First-principles data

BS (P42/m) was studied in r2SCAN+rVV10, where its formation energy equals -0.4 eV per atom.